Simulation summary

According to DFT-r2SCAN, Al2CN (Pm) has a density of 2.94 g cm⁻³, an energy relative to the most stable decomposition products of 407 meV atom⁻¹, a cohesive energy (E_coh) of 5.40 eV per atom and a N(E_F) of 0.11 per eV per atom.
At the DFT-r2SCAN level, bismuth orthovanadate (C2, no. 5) shows a G of 21 GPa and a Young's modulus of elasticity of 48 GPa.
At the Boltzmann equation in the hybrid HSE06 level, Ti2Al2SiO9 (C2/c, no. 15) (temperature: 300) shows a HSE06 lattice thermal conductivity κ_lat at 300 K, averaged over x, y and z of 3.5 W/mK, a smallest principal value of the HSE06 BTE lattice thermal conductivity tensor at 300 K of 2.87 W/mK, a max-to-min anisotropy ratio of the phonon thermal conductivity at 300 K from HSE06 BTE calculations of 1.43, a mean ratio of phonon linewidth to phonon frequency at 300 K from the Boltzmann equation with HSE06 force constants of 4.57 % and a HSE06 BTE fraction of phonon thermal conductivity arising from intermode tunneling at 300 K of 33.31 %.
At the Meep, on r2SCAN with the gap of HSE06 level, aluminum orthoniobate (I41md, no. 109) shows an extinction ratio of the wire-grid polariser at a wavelength of 193 nm of 33.7 dB and a transmittance of the wire-grid polariser at a wavelength of 193 nm of 26 %.